Computed values

In experiments on CaZrO3 (Pnma), the Young's modulus is 180 GPa (ceramic). calcium zirconate (CaZrO₃) [#161] was studied in r2SCAN, where its shear modulus of elasticity equals 78 GPa and its tensile modulus equals 200 GPa.

Li1 Na2 Ni3 O6 [#2] was studied in r2SCAN+U, where its shear modulus of elasticity equals 80 GPa and its tensile modulus equals 198 GPa.

K2NiF4-type La₂CoO₄ was studied in r2SCAN, where its shear modulus of elasticity equals 71 GPa and its tensile modulus equals 185 GPa.

K2Ni12As7 [P-6] was studied in PBEsol, where its shear modulus of elasticity equals 44 GPa and its tensile modulus equals 119 GPa.

As2 Cu1 Lu1 Mg1 [#156] was studied in r2SCAN+rVV10, where its shear modulus of elasticity equals 47 GPa and its tensile modulus equals 117 GPa.

HfZr4N4 [C2/m] was studied in r2SCAN+rVV10, where its shear modulus of elasticity equals 118 GPa and its tensile modulus equals 301 GPa.

Ru3 Si2 Ti1 [#123] was studied in r2SCAN, where its shear modulus of elasticity equals 116 GPa and its tensile modulus equals 304 GPa.

Sm2Cu2Tl [P4/mbm] was studied in r2SCAN, where its shear modulus of elasticity equals 27 GPa and its tensile modulus equals 72 GPa.

Au5 Sr7 [#12] was studied in r2SCAN, where its shear modulus of elasticity equals 14 GPa and its tensile modulus equals 36 GPa.

Ba5 In1 Zn5 [#187] was studied in r2SCAN, where its shear modulus of elasticity equals 13 GPa and its tensile modulus equals 33 GPa.

rock-salt LaS [Fm-3m] was studied in r2SCAN+rVV10, where its shear modulus of elasticity equals 42 GPa and its tensile modulus equals 109 GPa.

Within r2SCAN, Mn5Al6 [Immm] is found to have a shear modulus of elasticity of 75 GPa and a tensile modulus of 181 GPa.

GaSbTe2 [R3m] was studied in r2SCAN+rVV10, where its shear modulus of elasticity equals 11 GPa and its tensile modulus equals 28 GPa.

Within r2SCAN, Bi1 Gd3 Mo6 O24 [#1] is found to have a shear modulus of elasticity of 30 GPa and a tensile modulus of 78 GPa.

Within r2SCAN, Ag3 Hf1 Na1 S4 [#215] is found to have a shear modulus of elasticity of 13 GPa and a tensile modulus of 34 GPa.

Within r2SCAN, Ca1 Mn3 O14 P4 [#14] is found to have a shear modulus of elasticity of 42 GPa and a tensile modulus of 110 GPa.

N1 Nb3 Ti3 [#227] was studied in r2SCAN, where its shear modulus of elasticity equals 54 GPa and its tensile modulus equals 145 GPa.

M'-thulium tantalate was studied in r2SCAN, where its shear modulus of elasticity equals 78 GPa and its tensile modulus equals 200 GPa.

Within r2SCAN+rVV10, Ge1 I8 In2 [#12] is found to have a shear modulus of elasticity of 6 GPa and a tensile modulus of 15 GPa.

Within r2SCAN+rVV10, Al2 B6 Sc1 [#191] is found to have a shear modulus of elasticity of 151 GPa and a tensile modulus of 362 GPa.

Bi1 Pd2 Te3 [#4] was studied in r2SCAN, where its shear modulus of elasticity equals 26 GPa and its tensile modulus equals 71 GPa.

A-site-ordered perovskite NdCu₃Fe₄O₁₂ was studied in r2SCAN+U, where its shear modulus of elasticity equals 104 GPa and its tensile modulus equals 268 GPa.

Within r2SCAN, cobalt digermanide (CoGe₂) [#64] is found to have a shear modulus of elasticity of 77 GPa and a tensile modulus of 197 GPa.

Within r2SCAN, ordered In₀.₁₂₅Ga₀.₈₇₅N [#8] is found to have a shear modulus of elasticity of 102 GPa and a tensile modulus of 260 GPa.

Within r2SCAN, Li2 S4 Si1 Zn1 [#33] is found to have a shear modulus of elasticity of 23 GPa and a tensile modulus of 59 GPa.

Within r2SCAN+D4, Sc1 Se3 [#63] is found to have a shear modulus of elasticity of 29 GPa and a tensile modulus of 74 GPa.

Ge1 Ir1 Lu1 [#62] was studied in r2SCAN, where its shear modulus of elasticity equals 77 GPa and its tensile modulus equals 198 GPa.

C2 V5 [#15] was studied in r2SCAN, where its shear modulus of elasticity equals 127 GPa and its tensile modulus equals 329 GPa.

Within r2SCAN+U, sodium ferrite (NaFeO₂) [#33] is found to have a shear modulus of elasticity of 29 GPa and a tensile modulus of 77 GPa.

Within r2SCAN+rVV10, Sc2BiTe [R-3m] is found to have a shear modulus of elasticity of 39 GPa and a tensile modulus of 97 GPa.

B1 Ba3 O3 Sb1 [#194] was studied in r2SCAN, where its shear modulus of elasticity equals 28 GPa and its tensile modulus equals 71 GPa.

Within r2SCAN, Pd2Ag3 [R-3m] is found to have a shear modulus of elasticity of 43 GPa and a tensile modulus of 116 GPa.